First-principles data

According to PET-OMat-S (machine-learned potential), hafnium tungsten silicide (HfWSi4) (Amm2, no. 38) has a volume of 15.2 Å³/atom.

According to PBE, SnSi3Ge4 (Amm2, no. 38) (under an applied pressure of 4 GPa) has a volume of 22.6 Å³/atom.